Computed values

formula & system & theory & mean interatomic distance from Cr to the ligand's sulfuryl O [Å] & ⟨r(Cr–OH2)⟩ [Å] & number of H-bonds donated to outer-shell waters & number of HOH···solute hydrogen bonds from the outer waters \\
\hline
aqueous [Cr(HSO4)(H2O)5]²⁺ & octahedral, quartet, ligand bound by 1 sulfuryl O, protonated at sulfuryl O; ligand, in any protonation state: sulfate & B3LYP-D4/C-PCM with 12 explicit outer waters & 1.990 & 1.995 & 10 & 2 \\